Calculated properties

1. InSr4Si3 (space group Pmm2): r2SCAN unscreened plasma frequency 2.18 eV, rms Fermi velocity ⟨v_F²⟩^(1/2) 5.03 ×10⁵ m/s, λ × ρ0 54.4 ×10⁻¹⁶ Ω m², minimum plasma frequency 0.38 eV, ħω_p (max) 2.90 eV, ρ0λ along the best axis 28.1 ×10⁻¹⁶ Ω m²
2. Au5As (space group Amm2): r2SCAN unscreened plasma frequency 5.65 eV, rms Fermi velocity ⟨v_F²⟩^(1/2) 9.39 ×10⁵ m/s, λ × ρ0 15.1 ×10⁻¹⁶ Ω m², minimum plasma frequency 5.31 eV, ħω_p (max) 6.13 eV, ρ0λ along the best axis 12.2 ×10⁻¹⁶ Ω m²
3. LaMg4Cu2 (space group P42/mnm): r2SCAN unscreened plasma frequency 3.63 eV, rms Fermi velocity ⟨v_F²⟩^(1/2) 4.83 ×10⁵ m/s, λ × ρ0 20.3 ×10⁻¹⁶ Ω m², minimum plasma frequency 3.20 eV, ħω_p (max) 4.37 eV, ρ0λ along the best axis 14.8 ×10⁻¹⁶ Ω m²
4. Zr6MoRu5 (space group Cmmm): r2SCAN unscreened plasma frequency 4.96 eV, rms Fermi velocity ⟨v_F²⟩^(1/2) 6.53 ×10⁵ m/s, λ × ρ0 14.0 ×10⁻¹⁶ Ω m², minimum plasma frequency 4.67 eV, ħω_p (max) 5.22 eV, ρ0λ along the best axis 13.0 ×10⁻¹⁶ Ω m²
5. CuCo3Mg2 (space group R-3m): r2SCAN unscreened plasma frequency 6.02 eV, rms Fermi velocity ⟨v_F²⟩^(1/2) 5.32 ×10⁵ m/s, λ × ρ0 8.91 ×10⁻¹⁶ Ω m², minimum plasma frequency 5.59 eV, ħω_p (max) 6.23 eV, ρ0λ along the best axis 7.80 ×10⁻¹⁶ Ω m²
6. Ba2MgAg4Zn3 (space group P-4m2): r2SCAN unscreened plasma frequency 4.62 eV, rms Fermi velocity ⟨v_F²⟩^(1/2) 6.46 ×10⁵ m/s, λ × ρ0 16.4 ×10⁻¹⁶ Ω m², minimum plasma frequency 4.24 eV, ħω_p (max) 4.80 eV, ρ0λ along the best axis 15.0 ×10⁻¹⁶ Ω m²
7. AgCa (space group Pnma): r2SCAN unscreened plasma frequency 4.47 eV, rms Fermi velocity ⟨v_F²⟩^(1/2) 6.32 ×10⁵ m/s, λ × ρ0 16.5 ×10⁻¹⁶ Ω m², minimum plasma frequency 3.80 eV, ħω_p (max) 4.95 eV, ρ0λ along the best axis 13.4 ×10⁻¹⁶ Ω m²
8. Zn2Rh5Cr (space group I4/mmm): r2SCAN unscreened plasma frequency 4.40 eV, rms Fermi velocity ⟨v_F²⟩^(1/2) 3.97 ×10⁵ m/s, λ × ρ0 11.0 ×10⁻¹⁶ Ω m², minimum plasma frequency 3.86 eV, ħω_p (max) 4.64 eV, ρ0λ along the best axis 10.2 ×10⁻¹⁶ Ω m²
9. TaZr5Ge4 (space group P4/m): r2SCAN unscreened plasma frequency 3.44 eV, rms Fermi velocity ⟨v_F²⟩^(1/2) 3.78 ×10⁵ m/s, λ × ρ0 16.3 ×10⁻¹⁶ Ω m², minimum plasma frequency 3.42 eV, ħω_p (max) 3.46 eV, ρ0λ along the best axis 16.2 ×10⁻¹⁶ Ω m²
10. AlGa2CuY (space group I-4m2): r2SCAN unscreened plasma frequency 4.38 eV, rms Fermi velocity ⟨v_F²⟩^(1/2) 8.37 ×10⁵ m/s, λ × ρ0 22.7 ×10⁻¹⁶ Ω m², minimum plasma frequency 3.25 eV, ħω_p (max) 4.84 eV, ρ0λ along the best axis 19.5 ×10⁻¹⁶ Ω m²
11. IrRh5Zr4 (space group C2/m): r2SCAN unscreened plasma frequency 3.18 eV, rms Fermi velocity ⟨v_F²⟩^(1/2) 4.10 ×10⁵ m/s, λ × ρ0 21.3 ×10⁻¹⁶ Ω m², minimum plasma frequency 2.69 eV, ħω_p (max) 3.69 eV, ρ0λ along the best axis 16.6 ×10⁻¹⁶ Ω m²
12. In3AgZr4 (space group I4/mmm): r2SCAN unscreened plasma frequency 3.89 eV, rms Fermi velocity ⟨v_F²⟩^(1/2) 3.82 ×10⁵ m/s, λ × ρ0 13.5 ×10⁻¹⁶ Ω m², minimum plasma frequency 2.78 eV, ħω_p (max) 4.33 eV, ρ0λ along the best axis 10.7 ×10⁻¹⁶ Ω m²
13. Ir4Ta3Ti (space group P4/mmm): r2SCAN unscreened plasma frequency 6.00 eV, rms Fermi velocity ⟨v_F²⟩^(1/2) 5.71 ×10⁵ m/s, λ × ρ0 8.50 ×10⁻¹⁶ Ω m², minimum plasma frequency 4.73 eV, ħω_p (max) 6.54 eV, ρ0λ along the best axis 7.05 ×10⁻¹⁶ Ω m²
14. ZnIrLa3 (space group Fmmm): r2SCAN unscreened plasma frequency 2.63 eV, rms Fermi velocity ⟨v_F²⟩^(1/2) 2.89 ×10⁵ m/s, λ × ρ0 22.6 ×10⁻¹⁶ Ω m², minimum plasma frequency 2.39 eV, ħω_p (max) 2.93 eV, ρ0λ along the best axis 19.7 ×10⁻¹⁶ Ω m²
15. Ir3Co (space group C2/m): r2SCAN unscreened plasma frequency 5.18 eV, rms Fermi velocity ⟨v_F²⟩^(1/2) 4.15 ×10⁵ m/s, λ × ρ0 8.45 ×10⁻¹⁶ Ω m², minimum plasma frequency 3.60 eV, ħω_p (max) 6.92 eV, ρ0λ along the best axis 5.09 ×10⁻¹⁶ Ω m²
16. ordered W0.1Mo0.9 (space group P4/mmm): r2SCAN unscreened plasma frequency 7.86 eV, rms Fermi velocity ⟨v_F²⟩^(1/2) 8.36 ×10⁵ m/s, λ × ρ0 7.07 ×10⁻¹⁶ Ω m², minimum plasma frequency 7.69 eV, ħω_p (max) 7.95 eV, ρ0λ along the best axis 6.98 ×10⁻¹⁶ Ω m²